{"formula": "a-Si11.5As24Se64.5 (at.%)", "xc": "r²SCAN+D3", "remark": "a learned potential made the glass", "calculated gap without tail states [eV]": 1.96}
{"formula": "amorphous Si28La27Al23B22 oxide", "xc": "r²SCAN", "remark": "a learned potential made the glass", "static dielectric constant": 10.8}
{"formula": "a-(SiO2)0.865(B2O3)0.081(GeO2)0.054", "xc": "r²SCAN", "remark": "a learned potential made the glass", "static dielectric constant": 3.80}
{"formula": "a-(HfO2)0.626(La2O3)0.227(TiO2)0.147", "xc": "r²SCAN", "remark": "a learned potential made the glass", "static dielectric constant": 21.8}
{"formula": "amorphous As36Se57S7", "xc": "r²SCAN with HSE06's shift", "remark": "a learned potential made the glass", "refractive index at 1550 nm": 2.775}
{"formula": "amorphous B46H34Si15N5 at 1.673 g/cm³", "xc": "r²SCAN+rVV10", "remark": "a learned potential made the glass", "Young's modulus [GPa]": 69.2, "mean coordination": 5.26, "mean bond length [Å]": 1.845, "formation energy [eV/atom]": -0.0244, "pressure [GPa]": 0.72}
{"formula": "a-Ge42Sb25Te25Se8 (at.%)", "xc": "r²SCAN with HSE06's shift", "remark": "a learned potential made the glass", "refractive index at 1550 nm": 5.066}
{"formula": "a-(ZnO)0.8(SnO2)0.12(HfO2)0.08", "xc": "r²SCAN+rVV10", "remark": "a learned potential made the glass", "density [g/cm³]": 6.228, "Young's modulus [GPa]": 102, "mean coordination of the cations": 4.50, "mean bond length [Å]": 2.008, "formation energy [eV/atom]": -1.83}
{"formula": "a-Si0.71Ca0.29O0.437N0.849", "xc": "r²SCAN+rVV10", "remark": "a learned potential made the glass", "density [g/cm³]": 2.917, "Young's modulus [GPa]": 139, "mean coordination of the cations": 4.65, "mean bond length [Å]": 2.016, "formation energy [eV/atom]": -1.85}
{"formula": "a-(Al2O3)0.46(ZrO2)0.365(SiO2)0.175", "xc": "r²SCAN", "remark": "a learned potential made the glass", "static dielectric constant": 11.0}
{"formula": "a-(ZnO)0.7(SnO2)0.3", "xc": "r²SCAN with HSE06's shift", "remark": "a learned potential made the glass", "refractive index at 633 nm": 2.084}
{"formula": "a-(SiO2)0.701(B2O3)0.227(Y2O3)0.071", "xc": "r²SCAN with HSE06's shift", "remark": "a learned potential made the glass", "calculated Tauc gap [eV]": 6.74, "refractive index at 633 nm": 1.527}
{"formula": "a-Ge23Sb11Se66 (at.%)", "xc": "r²SCAN+rVV10", "remark": "a learned potential made the glass", "density [g/cm³]": 4.402, "Young's modulus [GPa]": 15.8, "mean coordination": 2.58, "mean bond length [Å]": 2.443, "formation energy [eV/atom]": -0.196}
{"formula": "a-Al0.64Zr0.24Si0.12O0.858N0.548", "xc": "r²SCAN+rVV10", "remark": "a learned potential made the glass", "density [g/cm³]": 3.816, "Young's modulus [GPa]": 171, "mean coordination of the cations": 4.65, "mean bond length [Å]": 1.928, "formation energy [eV/atom]": -2.49}
{"formula": "a-Ge13As40Te8Se39 (at.%)", "xc": "r²SCAN with HSE06's shift", "remark": "a learned potential made the glass", "refractive index at 1550 nm": 3.207}
{"formula": "a-Zr0.66Hf0.28La0.06O1.507N0.309", "xc": "r²SCAN", "remark": "a learned potential made the glass", "static dielectric constant": 23.5}
{"formula": "amorphous Hf72Nb28 oxide", "xc": "r²SCAN with HSE06's shift", "remark": "a learned potential made the glass", "calculated Tauc gap [eV]": 4.34, "refractive index at 633 nm": 2.137}
{"formula": "a-As37Se47S16 (at.%)", "xc": "r²SCAN+rVV10", "remark": "a learned potential made the glass", "density [g/cm³]": 4.154, "Young's modulus [GPa]": 15.7, "mean coordination": 2.37, "mean bond length [Å]": 2.386, "formation energy [eV/atom]": -0.0379}
{"formula": "amorphous Mo46Ni27W27 alloy (at.%)", "xc": "r²SCAN", "remark": "a learned potential made the glass", "density [g/cm³]": 12.47, "mean coordination": 12.6, "mean bond length [Å]": 2.772, "formation energy [eV/atom]": 0.261}
{"formula": "a-(SnO2)0.78(SiO2)0.22", "xc": "r²SCAN with HSE06's shift", "remark": "a learned potential made the glass", "refractive index at 633 nm": 1.944}
{"formula": "a-(In2O3)0.37(SnO2)0.397(WO3)0.233", "xc": "r²SCAN", "remark": "a learned potential made the glass", "static dielectric constant": 15.9}
{"formula": "a-Si0.93Zr0.07O0.096N1.27", "xc": "r²SCAN with HSE06's shift", "remark": "a learned potential made the glass", "calculated Tauc gap [eV]": 3.58, "refractive index at 633 nm": 2.091}
{"formula": "a-Si11.5As48Te19Se21.5 (at.%)", "xc": "HSE06", "remark": "a learned potential made the glass", "calculated gap without tail states [eV]": 1.79}
{"formula": "a-(HfO2)0.62(ZrO2)0.2(SiO2)0.18", "xc": "r²SCAN", "remark": "a learned potential made the glass", "static dielectric constant": 15.8}